compound & space group & system & method & result \\
\hline
Ba$_2$SrB$_{18}$(113) surface & P4/mmm & - & the study of adsorption in HSE06 (starting from r²SCAN's structures) & adsorption energy E$_{ads}$ of O at the HSE06 level -1.59 eV; adsorption energy E$_{ads}$ of S at the HSE06 level -1.75 eV; ΔΔE_ads(O − S) from HSE06 hybrid DFT 0.16 eV \\
Nb$_5$W$_4$(110) surface & I4/mmm & - & the study of adsorption in HSE06 (starting from r²SCAN's structures) & adsorption energy E$_{ads}$ of O at the HSE06 level -2.24 eV; adsorption energy E$_{ads}$ of N at the HSE06 level -2.35 eV; ΔΔE_ads(N − O) from HSE06 hybrid DFT -0.107 eV \\
Sc$_2$GeTe(10-14) surface & R-3m & - & the study of adsorption in HSE06 (starting from r²SCAN's structures) & adsorption energy E$_{ads}$ of O at the HSE06 level -0.735 eV \\
W2Si & Fddd & (101) surface & the study of adsorption in HSE06 (starting from r²SCAN's structures) & adsorption energy E$_{ads}$ of O at the HSE06 level -1.557 eV \\
MgSiAsP & I212121 & (102) surface & the study of adsorption in HSE06 (starting from r²SCAN's structures) & adsorption energy E$_{ads}$ of O at the HSE06 level 0.04 eV; adsorption energy E$_{ads}$ of S at the HSE06 level -0.47 eV; ΔΔE_ads(O − S) from HSE06 hybrid DFT 0.51 eV \\
orthorhombic MgSiN2 & Pna21 & (010) surface & the study of adsorption in HSE06 (starting from r²SCAN's structures) & adsorption energy E$_{ads}$ of O at the HSE06 level 1.65 eV; adsorption energy E$_{ads}$ of S at the HSE06 level -0.33 eV; ΔΔE_ads(O − S) from HSE06 hybrid DFT 1.977 eV \\
Nb$_2$NiSi$_2$(121) surface & Immm & - & the study of adsorption in HSE06 (starting from r²SCAN's structures) & adsorption energy E$_{ads}$ of O at the HSE06 level -1.115 eV \\
BiScSe$_3$(10-1) surface & P2$_1$/m & - & the study of adsorption in HSE06 (starting from r²SCAN+rVV10's structures) & adsorption energy E$_{ads}$ of O at the HSE06 level 1.44 eV; adsorption energy E$_{ads}$ of S at the HSE06 level 0.72 eV; ΔΔE_ads(O − S) from HSE06 hybrid DFT 0.73 eV \\
Y$_3$Ni$_3$Cu(021) surface & Cmcm & - & the study of adsorption in HSE06 (starting from r²SCAN's structures) & adsorption energy E$_{ads}$ of O at the HSE06 level -2.40 eV; adsorption energy E$_{ads}$ of N at the HSE06 level -1.91 eV; ΔΔE_ads(N − O) from HSE06 hybrid DFT 0.493 eV \\
LaAs$_2$P$_3$(100) surface & P2$_1$/m & - & the study of adsorption in HSE06 (starting from r²SCAN+rVV10's structures) & adsorption energy E$_{ads}$ of O at the HSE06 level -0.13 eV; adsorption energy E$_{ads}$ of S at the HSE06 level -0.52 eV; ΔΔE_ads(O − S) from HSE06 hybrid DFT 0.40 eV \\
TiTa$_8$(110) surface & I4/mmm & - & the study of adsorption in HSE06 (starting from r²SCAN's structures) & adsorption energy E$_{ads}$ of O at the HSE06 level -2.993 eV \\
rock-salt ThN(100) surface & - & - & the study of adsorption in HSE06 (starting from r²SCAN's structures) & adsorption energy E$_{ads}$ of O at the HSE06 level -1.378 eV \\
Pd7Se2 & P21/c & (012) surface & the study of adsorption in HSE06 (starting from r²SCAN's structures) & adsorption energy E$_{ads}$ of O at the HSE06 level 2.45 eV \\
Ti2NbGe2 & P4/mbm & (211) surface & the study of adsorption in HSE06 (starting from r²SCAN's structures) & adsorption energy E$_{ads}$ of O at the HSE06 level -2.844 eV \\
Cr$_3$AlC$_2$(10-10) surface & P6$_3$/mmc & - & the study of adsorption in HSE06 (starting from r²SCAN's structures) & adsorption energy E$_{ads}$ of O at the HSE06 level -1.358 eV \\
Hf$_2$V$_3$Co(02-21) surface & R-3m & - & the study of adsorption in HSE06 (starting from r²SCAN's structures) & adsorption energy E$_{ads}$ of O at the HSE06 level -3.42 eV \\
Sc$_2$RhIn(110) surface & P4/mmm & - & the study of adsorption in HSE06 (starting from r²SCAN's structures) & adsorption energy E$_{ads}$ of O at the HSE06 level -2.578 eV \\
ZrNb$_2$C$_3$(01-12) surface & P-3m1 & - & the study of adsorption in HSE06 (starting from r²SCAN's structures) & adsorption energy E$_{ads}$ of O at the HSE06 level 0.093 eV \\
In3AlSb4 & P-43m & (100) surface & the study of adsorption in HSE06 (starting from r²SCAN+rVV10's structures) & adsorption energy E$_{ads}$ of O at the HSE06 level 0.33 eV; adsorption energy E$_{ads}$ of S at the HSE06 level 0.02 eV; ΔΔE_ads(O − S) from HSE06 hybrid DFT 0.31 eV \\
La$_2$SiP(010) surface & Cmcm & - & the study of adsorption in HSE06 (starting from r²SCAN's structures) & adsorption energy E$_{ads}$ of O at the HSE06 level -1.59 eV; adsorption energy E$_{ads}$ of S at the HSE06 level -2.55 eV; ΔΔE_ads(O − S) from HSE06 hybrid DFT 0.963 eV \\
Sn$_2$Sb$_2$Te$_5$(0001) surface & P-3m1 & - & the study of adsorption in HSE06 (starting from r²SCAN+rVV10's structures) & adsorption energy E$_{ads}$ of O at the HSE06 level 1.96 eV; adsorption energy E$_{ads}$ of S at the HSE06 level 0.90 eV; ΔΔE_ads(O − S) from HSE06 hybrid DFT 1.07 eV \\
Nb$_3$Mo(110) surface & Fm-3m & - & the study of adsorption in HSE06 (starting from r²SCAN's structures) & adsorption energy E$_{ads}$ of O at the HSE06 level -2.206 eV \\
MgZr3C2 & P63/mmc & (0001) surface & the study of adsorption in HSE06 (starting from r²SCAN's structures) & adsorption energy E$_{ads}$ of O at the HSE06 level -3.301 eV \\
ZrVSi(111) surface & P4/nmm & - & the study of adsorption in HSE06 (starting from r²SCAN's structures) & adsorption energy E$_{ads}$ of O at the HSE06 level -2.534 eV \\